DFT (r2SCAN) gives Ag1 In1 O5 Zn3 (P1, No. 1) a formation energy from the elements of -1.37 eV per atom. DFT (r2SCAN) predicts that Ge1 Ti2 Zn1 (I4/mmm, No. 139) has a formation energy from the elements of -0.45 eV per atom. hybrid DFT (HSE06) predicts that Ba1 Ga2 Ge2 (I4/mmm, No. 139) has a formation energy from the elements of -0.36 eV per atom. BEEF-vdW predicts that ordered InSiTe0.5S2.5 (Cm, No. 8) has a formation energy from the elements of -0.56 eV per atom. DFT (r2SCAN) predicts that ordered HgSe0.75Te0.25 (Amm2, No. 38) has a formation energy from the elements of -0.23 eV per atom. PET-OMat-S (machine-learned potential) gives Ag1 Cu1 Se4 Tl2 (I-42m, No. 121) a formation energy from the elements of -0.22 eV per atom. DFT (PBEsol) gives Au1 Ca1 Li1 (Imm2, No. 44) a formation energy from the elements of -0.51 eV per atom. SOGGA gives Rh2Cd3AuZn6 (I4mm) a formation energy from the elements of -0.15 eV per atom. vdW-DF2 gives Cu3 Pd1 Pt2 (P4/mmm, No. 123) (remark: doubtful: it includes the strain energy of another functional's geometry) a formation energy from the elements of 0.00 eV per atom. DFT (PBEsol) gives CGe5Si2 (Pmm2) a formation energy from the elements of 0.24 eV per atom. DFT (PBEsol) predicts that MgRh2In (P4/mmm) has a formation energy from the elements of -0.50 eV per atom. PET-MAD-S 1.6 (machine-learned potential) predicts that Ir5 Pt1 (Cmmm, No. 65) has a formation energy from the elements of 0.04 eV per atom.